Calculated properties

N-decorated O vacancy near the interface of amorphous SiO2 on amorphous InGaZnO4 (interface model 2), in the amorphous InGaZnO4, 6.6 Å away from interface 1 by HISS (remark: one site in one model; a nearby site is lower; a lower state of another sort isn't counted; a lower structure may be missing; includes a wider rearrangement of the stack; an unsure charge correction; not checked against measurements) => energy required to remove the N atom to a free atom, with the Fermi level at the VBM of amorphous InGaZnO4 8.79 eV, N binding energy with E_F at midgap of a-InGaZnO4 (free-atom reference, positive = bound) 5.24 eV
O vacancy with added N near the amorphous HfO2/amorphous In2O3 interface, in the amorphous HfO2, 5.4 Å away from interface 1 by r2SCAN (remark: one site in one model; not checked against measurements) => binding energy of N relative to a free N atom (positive if bound), charge state 0 before and after binding 5.72 eV
O vacancy with added N near the amorphous HfO2/amorphous InGa3Zn2O8 interface, in the amorphous HfO2, 2.0 Å away from interface 1 by HISS (remark: one site in one model; includes a wider rearrangement of the stack; not checked against measurements) => binding energy of N relative to a free N atom (positive if bound), charge state +1 before and after binding 4.30 eV
an O vacancy with added N near the interface of amorphous Al2O3 on amorphous InGa3Zn2O8, 1.2 Å into the amorphous Al2O3 from interface 1 by HISS (remark: one site in one model; a nearby site is lower; a lower state of another sort isn't counted; includes a wider rearrangement of the stack; a lower structure may be missing; not checked against measurements) => binding energy of N relative to a free N atom (positive if bound), charge state +2 before and after binding 2.06 eV, energy required to remove the N atom to a free atom, with the Fermi level at the VBM of amorphous InGa3Zn2O8 3.81 eV, N binding energy with E_F at midgap of a-InGa3Zn2O8 (free-atom reference, positive = bound) 2.06 eV
O vacancy with added N near the amorphous Al2O3/amorphous InGaZnO4 interface, in the amorphous InGaZnO4, 2.5 Å away from interface 2 by HISS (remark: one site in one model; a nearby site is lower; a lower state of another sort isn't counted; a lower structure may be missing; includes a wider rearrangement of the stack; not checked against measurements) => binding energy of N relative to a free N atom (positive if bound), charge state +2 before and after binding 4.05 eV
vacant O site with N introduced at the defect near the boundary between HfO2 and (001)-oriented Si, 0.3 Å into the amorphous HfO2 from interface 1, the upper (001) face of Si against HfO2 by HSE06 (remark: one site in one model; the defect moves or rebonds away from this site; a nearby site is lower; includes a wider rearrangement of the stack; not checked against measurements) => binding energy relative to an isolated N atom with the Fermi level at the Si valence band maximum (positive = bound) 7.32 eV, binding energy E_b with respect to a free N atom (E_F at Si mid-gap, E_b > 0 if bound) 6.75 eV
O vacancy with added N near the amorphous Al2O3/amorphous InGaZn4O7 interface, in the amorphous Al2O3, 0.1 Å away from interface 1 by HSE06 (remark: one site in one model; a nearby site is lower; a lower state of another sort isn't counted; a lower structure may be missing; a lower electronic state wasn't relaxed; includes a wider rearrangement of the stack; not checked against measurements) => energy required to remove the N atom to a free atom, with the Fermi level at the VBM of amorphous InGaZn4O7 3.37 eV
O vacancy with added N near the amorphous Al2O3/amorphous In3GaZn2O8 interface, in the amorphous In3GaZn2O8, 0.6 Å away from interface 2 by HISS (remark: one site in one model; not checked against measurements) => binding energy of N relative to a free N atom (positive if bound), charge state +1 before and after binding 4.24 eV, binding energy of N relative to a free N atom (positive if bound), charge state 0 before and after binding 5.18 eV
an O vacancy with added N near the interface of amorphous Al2O3 on bixbyite In2O3(001), 0.1 Å into the amorphous Al2O3 from interface 1 by r2SCAN (remark: one site in one model; includes a wider rearrangement of the stack; not checked against measurements) => binding energy of N relative to a free N atom (positive if bound), charge state +1 before and after binding 3.33 eV, binding energy of N relative to a free N atom (positive if bound), charge state 0 before and after binding 3.96 eV
regular Si-Si bond with added N near the interface of nitrided SiO2 on Si(001), Si side of interface 1, d = 1.2 Å by r2SCAN (remark: one site in one model; not checked against measurements) => binding energy of N relative to a free N atom (positive if bound), charge state 0 before and after binding 5.02 eV, binding energy relative to an isolated N atom with the Fermi level at the Si valence band maximum (positive = bound) 5.02 eV, binding energy E_b with respect to a free N atom (E_F at Si mid-gap, E_b > 0 if bound) 5.21 eV, N binding energy with respect to the isolated atom, Fermi energy at the conduction-band edge of Si (positive if binding is favourable) 5.59 eV
O vacancy with added N near the amorphous HfO2/amorphous In3GaZn2O8 interface, in the amorphous In3GaZn2O8, 0.5 Å away from interface 1 by r2SCAN (remark: one site in one model; includes a wider rearrangement of the stack; not checked against measurements) => binding energy E_b referenced to an isolated N atom, positive for a bound state, for the Fermi level at the conduction band minimum of amorphous In3GaZn2O8 3.91 eV
an O vacancy with added N near the interface of orthorhombic Hf0.5Zr0.5O2(100) on amorphous SiO2, 0.7 Å into the orthorhombic Hf0.5Zr0.5O2 from interface 1 by r2SCAN (remark: one site in one model; includes a wider rearrangement of the stack; its depth differs with its charge; not checked against measurements) => binding energy (positive if bound) relative to a free N atom (Fermi level at the VBM of orthorhombic Hf0.5Zr0.5O2) 4.89 eV
O vacancy with added N near the amorphous HfO2/amorphous InGaZn4O7 interface, in the amorphous InGaZn4O7, 0.9 Å away from interface 2 by HISS (remark: one site in one model; a nearby site is lower; a lower state of another sort isn't counted; a lower structure may be missing; includes a wider rearrangement of the stack; not checked against measurements) => binding energy of N relative to a free N atom (positive if bound), charge state +2 before and after binding 5.16 eV, energy required to remove the N atom to a free atom, with the Fermi level at the VBM of amorphous InGaZn4O7 10.64 eV, N binding energy with E_F at midgap of a-InGaZn4O7 (free-atom reference, positive = bound) 7.25 eV